Compound & Symmetry & Case & Functional & Result & experiment \\
\hline
VMo3N4 & P-3m1 & +2% biaxial strain in the (0001) plane & r²SCAN & volume 10.0 Å³/atom & - \\
RbCl & Fm-3m & on the lattice of KCl & GW (G0W0 from LDA) & theoretical band gap 8.14 eV & unstrained RbCl (rocksalt, Fm-3m): band gap = 8.2 eV (80 K, direct, Γ15(3/2)-Γ1 interband threshold, optical absorption) \\